Formula & Case & Functional & Remark & Result \\
\hline
hydroxylated monoclinic HfO2(-111), with 2.3 terminal OH and 2.3 bridging OH per nm² & band of the Hf-O stretch of O bonded to two Hf (one mode per cell) at the reacting site after the step O-H* + O-HfCl3* → (O)2HfCl2* + HCl (earlier: HfCl4 binds at O-H and loses Cl as HCl), 1.3 nm² cell & r2SCAN+rVV10 & the product may have lower forms & mean length of the stretching bonds 2.028 Å; Cartesian force constant between the bond's two atoms (along the bond) 11.0 eV/Å² \\
α-cristobalite SiO2(101) with 4.9 single silanols per nm² & band of the symmetric N-H stretch of weakly hydrogen-bonded NH2 bonded to N (mixed with the N-H stretch of NH bonded to Mo and N; one mode per cell) at the reacting site after the step O-MoCl4* + N2H4 → O-MoCl3(NHNH2)* + HCl (earlier: MoCl5 binds at O-H and loses Cl as HCl), 1.6 nm² cell & rev-vdW-DF2 & the product may have lower forms & mean length of the stretching bonds 1.024 Å \\